DFT results

Within PBEsol+DMFT, CuCo2 (I4/mcm, no. 140) is found to have a maximum long-time d-shell magnetic moment in the paramagnetic phase of 1.154 μB, a max. d-shell μ_inst of 1.706 μB and a quasiparticle mass renormalization of 3.306.
Within PBEsol+DMFT, AlInTi2 (P4/mmm, no. 123) ((100)-plane biaxial strain: -0.8%) is found to have a maximum long-time d-shell magnetic moment in the paramagnetic phase of 0.289 μB, a max. d-shell μ_inst of 1.665 μB and a quasiparticle mass renormalization of 1.322.
Within PBEsol+DMFT, Fe2Ga2Se5 (P-3m1) (remark: not the ground state) is found to have a maximum long-time d-shell magnetic moment in the paramagnetic phase of 3.800 μB and a max. d-shell μ_inst of 3.833 μB.
Within PBEsol+DMFT, Mo2O3 (R-3c, no. 167) (+2% strain along [11-20], no Poisson relaxation) is found to have a maximum long-time d-shell magnetic moment in the paramagnetic phase of 0.047 μB, a max. d-shell μ_inst of 1.633 μB and a quasiparticle mass renormalization of 1.150.